First-principles data

| Formula | Space group | System | Functional | Energy relative to the unstrained cell [meV/atom] | Mean in-plane stress, positive in tension [GPa] |
|---|---|---|---|---|---|
| Nb2 Ni1 | I4/mcm | +1.6% equibiaxial strain in (100) | MACE-MPA-0 (machine-learned potential) | 4.768 | 2.892 |
| Al1 As1 O4 | I-4 | +1% equibiaxial strain in (001) | DFT (r2SCAN) | 0.084 | 0.331 |
| Al3PAs2 | P3m1 | +2.4% biaxial strain in the (0001) plane | GFN1-xTB (tight binding) | 10.18 | 3.016 |
| zinc-blende MgSe | - | +1.6% equibiaxial strain in (001) | vdW-DF-C09 | 1.846 | 0.669 |